DFT results

formula & space group & functional & result \\
\hline
As2TeSe2 & R-3m & r²SCAN+rVV10 & minimum arsenic–selenium bond distance d_min 2.65 Å; minimum arsenic–tellurium bond distance d_min 2.95 Å \\
K5(CN2)3 & Im-3m & r²SCAN & D(E_F) 0.82 per eV per atom \\